When CdGa2S4 (I-4) is measured, the band gap is 3.44 eV (single crystal, photoelectric measurements).
Task: estimate the GW (G0W0@r2SCAN) result for defect chalcopyrite CdGa$_2$S$_4$.
Answer: calculated band gap 3.78 eV

Task: estimate the r2SCAN+rVV10 result for monoclinic Rb$_2$BeGeTe$_2$Se$_2$ [C2/c, monoclinic].
Answer: net magnetic moment 0.00 μB per atom

Q: What does HSE06+D3 give for HgW2Te4 [R-3m]?
A: The volume is 24.0 Å³ per atom.

Q: What does the study of doping limits (r2SCAN+rVV10, against HSE06's band edges) give for orthorhombic KAgCuNbSe$_4$ [Ama2, orthorhombic]?
A: The p-type doping limit above the valence-band top is 0.10 eV, the n-type doping limit below the conduction-band bottom is 0.97 eV and the lower doping limit is 0.10 eV.

Q: What does rev-vdW-DF2 give for AgF [Cmcm]?
A: The net magnetic moment is 0.00 μB per atom.

Q: What does DFT-HSE06 give for CsGaS$_2$-mC16?
A: The calculated band gap is 4.30 eV.

Q: What does DFT-PBEsol give for Ca6Mg23 [Fm-3m]?
A: The shear modulus is 18 GPa and the Young's modulus is 45 GPa.

Q: What does r2SCAN+rVV10 give for orthorhombic PaCo [Cmcm, orthorhombic]?
A: The density is 13.35 g/cm³, the energy above competing phases is -3 meV/atom, the cohesive energy is 6.12 eV/atom and the states at Fermi level is 1.08 per eV per atom.

Task: estimate the DFT-r2SCAN result for orthorhombic NiRhPb$_3$ [Pnma, orthorhombic].
Answer: formation energy 0.01 eV per atom

Task: estimate the r2SCAN+D4 result for Cu2HfI6 [P21/c].
Answer: density 5.50 g/cm³

Q: What does DFT-r2SCAN give for monoclinic MnRhTe$_4$ [P2$_1$/m, monoclinic]?
A: The volume is 25.6 Å³ per atom.

Q: What does r2SCAN+rVV10 give for the (001) surface of Ba2SnSe3F2 [Pnma]?
A: The surface energy is 0.48 J/m².